Simulation summary

Within HSE06-D3//r2SCAN+rVV10, MgCp2 adsorbed on amorphous HfO2 with 6.7 F per nm² (molecularly adsorbed at 0.84 per nm²) (remark: not checked against measurements; partly dissociated, with a bond stretched by over 18%; one small patch, and a learned potential made the glass; the surface is metastable, as it has a lower form; a bond of the surface opens) is found to have an adsorption energy (negative if bound) of -1.67 eV.
Within hybrid DFT (HSE06), the Ga_{Hf}-N_{O} complex in hafnium zirconate (HfZrO4) in Pc (polar orthorhombic phase, Hf and Zr in alternate (001) planes, charge +3, spin 1/2, on the O site with 1 Hf and 2 Zr at a mean 2.11 Å, about C1 symmetry, nucleus: O with 1 N at 1.35 Å, 1 Hf at 2.16 Å and 1 Zr at 2.36 Å, 1.35 Å from the atom with the most spin) is found to have a p-projected spin magnetization within the atom's PAW sphere of 0.082 electrons.
Within rev-vdW-DF2, the band of the bend of OH bonded to two La (mixed with the bend of OH bonded to three La; the 3rd highest in wavenumber of 3 such; one mode per cell) at the reacting site before the step O-H* + MoO2Cl2 → O-MoO2Cl* + HCl on hydroxylated hexagonal La2O3(0001), with 10.0 OH per nm² (1.2 nm² cell) (remark: not checked against measurements; one of several forms of this termination) is found to have an absolute IR intensity A per cell (E-field perpendicular to the surface) of 6.3 km/mol.
An In atom (bonded to 5 O at 2.06 to 2.25 Å) in a-InZnO (In:Zn = 5:1) (undefected host, quenched structure no. 7) was studied in r2SCAN with semicore states (remark: such values missed their lab check, which had only other elements; a learned potential made the glass), where its ¹¹⁵In quadrupolar coupling constant C_Q equals -262 MHz.